According to the study of adsorption in HSE06 (starting from r2SCAN's structures), a Zr2Ca3O7(100) slab (Cmc21, no. 36) has a HSE06 adsorption energy of F of 0.653 eV.